Computed values

r2SCAN+SOC predicts that Y2AgGe2 (space group P4/mbm) has a density of states within about 0.4 eV of the Fermi energy of 0.405 states/eV per atom.

DFT-PBEsol predicts that a thin film exposing the (110) face of Ti2TaBi (about 12 Å thick, with P for the outermost Bi) has a density of states within about 0.2 eV of the Fermi energy of 0.919 states/eV per atom.

MACE-MPA-0 (machine-learned potential) predicts that a Pb substitutional on In (site 1 of 2) in Mg12AuIn3 (space group P4/mmm) (1 in 6) has a substitution energy of 0.11 eV.

hybrid DFT (HSE06) predicts that Bi substituting for Sb in Mg8LaSb6 (space group R-3) (1 in 12) has a density of states within about 0.4 eV of the Fermi energy of 0.197 states/eV per atom.

DFT-PBEsol predicts that Zr substituting for Sn in Cu3Sn (space group P63/mmc) (1 in 6) has a density of states within about 0.4 eV of the Fermi energy of 0.325 states/eV per atom.

DFT-PBEsol predicts that MgSiSbAs (space group I212121) has a computed energy band gap of 0.56 eV.

SevenNet-0 (machine-learned potential) predicts that BaCuSbTe3 (space group P2_1/m) has a minimum optical phonon frequency ω_min at the Γ point (imaginary modes negative) of 29.91 cm⁻¹.

DFT (r2SCAN) gives Cu3AgIn4Te8 (space group Cm) a ΔH_f of -0.32 eV per atom.

hybrid DFT (HSE06) gives a (001)-oriented surface of CoNi2Se4 (space group C2/m) (5.3 Å film) (remark: doubtful: it includes the strain energy of another functional's geometry) a specific surface energy of 0.81 J m-2.

TM gives Zr4AsSe3S2 (space group C2/m) (remark: doubtful: it includes the strain energy of another functional's geometry) an enthalpy of mixing ΔH_mix from the C2/m end members Zr4AsSe5 and Zr4AsS5 of -2.713 meV atom⁻¹.

DFT (r2SCAN) gives a (100)-oriented surface of MnNi5 (space group Cmmm) (7.0 Å film) (remark: doubtful) a spin polarization P close to the Fermi level of -58.43 %.

vdW-DF-cx gives the (010) surface of TaNbO5 (space group P21/m) (9.6 Å film) (remark: doubtful: it includes the strain energy of another functional's geometry) a specific surface energy of 0.94 J m-2.